DFT results

Within r2SCAN+U, iron(II) titanate in P1 is found to have a theoretical least direct gap of 1.36 eV.
Within r2SCAN+rVV10, Hf3Se6Te in P21/m is found to have a volume of 25 Å³/atom.